With DFT-r2SCAN, we obtain for BaBiO3 (C2/m) a reflectance dip wavelength of 440 nm and a reflectivity at the dip wavelength of 11 %. With DFT-r2SCAN, we obtain for ScTi4S8 (R-3m) a reflectance dip wavelength of 440 nm and a reflectivity at the dip wavelength of 20 %. Calculations on Tb2AuAl6Si4 (R-3m) with DFT-r2SCAN yield a reflectance dip wavelength of 480 nm and a reflectivity at the dip wavelength of 47 %. With DFT-r2SCAN, we obtain for orthorhombic Y₃Cu₄Zn₂ (Amm2) a reflectance dip wavelength of 620 nm and a reflectivity at the dip wavelength of 48 %. With DFT-r2SCAN, we obtain for monoclinic Sc₆TeSe₂S₃ (C2/m) a reflectance dip wavelength of 420 nm and a reflectivity at the dip wavelength of 17 %. Calculations on hexagonal HfZrTi (P6̄m2) with DFT-r2SCAN yield a reflectance dip wavelength of 410 nm and a reflectivity at the dip wavelength of 53 %. With DFT-r2SCAN, we obtain for TiRhZnAl (F-43m) a reflectance dip wavelength of 400 nm and a reflectivity at the dip wavelength of 39 %. Calculations on EuPd2Si2 (I4/mmm) with DFT-r2SCAN yield a reflectance dip wavelength of 420 nm and a reflectivity at the dip wavelength of 29 %.